DFT results

r²SCAN+rVV10 run on free-standing (001) slab of tetragonal (P42/nmc) ZrO2 with 4 cation layers, indexed with a = 3.6 Å, b = 3.6 Å, c = 5.2 Å, coverage of 2 H2O per 26 Å² on each surface (remark: not checked against measurements; it may have no barrier to the lower form; only metastable) finished: magnitude of the lateral cation–anion polar displacement at the film's mid-thickness = 0.046 Å, abs. OOP polar displacement, cations vs. anions, film center = 0.000 Å